Compound; Symmetry; System; expt.; Theory; Remark; Result
AgH4C2N3Te2; P21/c; -; -; DFT (LDA); -; hole mass (harmonic mean over directions) 1.161 m_e
CaTiN2O8; P-3; -; -; LDA+U; -; hole mass (harmonic mean over directions) 1.595 m_e
ordered Ga0.5Al0.5Sb; R3m; -; -; revTPSS; -; hole mass (harmonic mean over directions) 0.101 m_e
SiO2; P6322; -1.6% uniaxial strain along [0001]; -; r2SCAN+D4; -; "hole mass (harmonic mean over directions) 1.652 m_e; energy relative to the unstrained cell 3.027 meV/atom; uniaxial stress, positive in tension -3.713 GPa"
La6UO12 (lanthanum uranium oxide); R-3; (0001) biaxial strain, ε = +1.5%; -; r2SCAN+SOC; doubtful; hole mass (harmonic mean over directions) 3.620 m_e
potassium niobate; Amm2; at a pressure of 7.5 GPa; -; DFT (r2SCAN); doubtful; hole mass (harmonic mean over directions) 1.442 m_e
Sr4Sn3O10 (strontium tin oxide); I4/mmm; (100) biaxial strain, ε = +2.4%; -; DFT (r2SCAN); -; "hole mass (harmonic mean over directions) 1.345 m_e; energy relative to the unstrained cell 14.48 meV/atom; mean in-plane stress, positive in tension 6.832 GPa"
xenon; Im-3m; -; -; rVV10; doubtful; hole mass (harmonic mean over directions) 1.168 m_e
ordered AlAs0.8Sb0.2; I-4; -; -; vdW-DF2; -; "hole mass (harmonic mean over directions) 0.170 m_e; shear modulus (Hill average) 36.41 GPa; Young's modulus (Hill average) 88.94 GPa; elastic constant C11 94.74 GPa; elastic constant C12 28.68 GPa"
aluminum tetraoxycarbide; Cmc21; (001) biaxial strain, ε = +1%; -; hybrid DFT (HSE06); doubtful; hole mass (harmonic mean over directions) 5.508 m_e
ordered Ga0.625Al0.375Se0.875S0.125; P3m1; at a pressure of 2 GPa; -; DFT (LDA); -; hole mass (harmonic mean over directions) 0.310 m_e
ordered Mg0.25Cd0.5Hg0.25S; I-42m; uniaxial [100] strain of -0.8%; -; DFT (r2SCAN); -; "hole mass (harmonic mean over directions) 0.417 m_e; median energy of the optical transitions 6.100 eV; energy relative to the unstrained cell 0.156 meV/atom; uniaxial stress, positive in tension -0.206 GPa"
PdSnS2Te; C2/m; -; -; OFR2; -; hole mass (harmonic mean over directions) 0.780 m_e
C4H5N3O2; P1; uniaxial [100] strain of -1.5%; -; rVV10; -; hole mass (harmonic mean over directions) 1.633 m_e
Lu2Zr2S7 (lutetium zirconium sulfide); Fd-3m; -; -; MS0; doubtful; hole mass (harmonic mean over directions) 0.511 m_e
Li2ZnSnS4 (lithium zinc tin sulfide); Pc; -; -; PBEsol+U; -; hole mass (harmonic mean over directions) 0.742 m_e
Cu2CdHfSe4; Aem2; -; -; DFT (r2SCAN); -; "hole mass (harmonic mean over directions) 0.283 m_e; energy relative to the I-42m order 75.52 meV/atom"
C6H8N8O8; C2/m; at a pressure of 1.5 GPa; -; rVV10; -; hole mass (harmonic mean over directions) 1.162 m_e
Cd6S2Se3Te; Pm; uniaxially strained by +1.6% along [001], zero transverse strain; -; DFT (r2SCAN); -; "hole mass (harmonic mean over directions) 0.302 m_e; energy relative to the unstrained cell 1.485 meV/atom; uniaxial stress, positive in tension 1.298 GPa"
Sc3In2Al2N7 (scandium indium aluminum nitride); R3m; -; -; r2SCAN+D3(BJ)-ATM; -; hole mass (harmonic mean over directions) 0.643 m_e
yttrium disulfide; C2/m; -; -; TASK; -; hole mass (harmonic mean over directions) 1.107 m_e
2H-BaNiO3; P63/mmc; +2% biaxial strain in the (0001) plane, other dimensions held; -; DFT (PBEsol); doubtful; hole mass (harmonic mean over directions) 2.278 m_e
C10H10Au2Cl2N2S2; P-1; -; -; HSE06+D3; doubtful; hole mass (harmonic mean over directions) 5.773 m_e
C20H12F2N4O4; C2/c; +1.5% biaxial strain in the (100) plane, other dimensions held; -; HSE06+D3(BJ); doubtful; hole mass (harmonic mean over directions) 5.438 m_e
K2CdSnI6 (potassium cadmium tin iodide); R3; (0001) biaxial strain, ε = -1%; -; GLLB-SC; -; hole mass (harmonic mean over directions) 0.780 m_e
1T-platinum disulfide; P-3m1; (10-10) biaxial strain, ε = +2%; -; GLLB-SC; -; hole mass (harmonic mean over directions) 0.584 m_e
SbNO; Cc; -; -; DFT (r2SCAN); -; "hole mass (harmonic mean over directions) 2.628 m_e; shear modulus (Hill average) 10.74 GPa; Young's modulus (Hill average) 27.76 GPa; Poisson's ratio (Hill average) 0.293; longitudinal speed of sound in a polycrystal 2.963 km/s"
Hf4SnS6Se4; P3m1; at a pressure of 0.5 GPa; -; r2SCAN+D3(BJ); -; hole mass (harmonic mean over directions) 0.348 m_e
GeSb4S7; P-3m1; -; -; TASK; -; hole mass (harmonic mean over directions) 0.409 m_e
α-tungsten hexachloride; -; at a pressure of 4.5 GPa; -; vdW-DF-C09; -; hole mass (harmonic mean over directions) 0.571 m_e
Cs2AuSb (cesium gold antimonide); Cmcm; -; -; DFT (r2SCAN); -; "hole mass (harmonic mean over directions) 1.253 m_e; shear modulus (Hill average) 4.71 GPa; Young's modulus (Hill average) 12.74 GPa; Poisson's ratio (Hill average) 0.351; longitudinal speed of sound in a polycrystal 1.902 km/s"
wurtzite zinc selenide; P63mc; uniaxial [11-20] strain of +1.5%; unstrained ZnSe (zincblende, F-43m): hole mass = 0.6 m_e (300 K); DFT (LDA); -; "hole mass (harmonic mean over directions) 0.253 m_e; energy relative to the unstrained cell 1.264 meV/atom; uniaxial stress, positive in tension 1.230 GPa"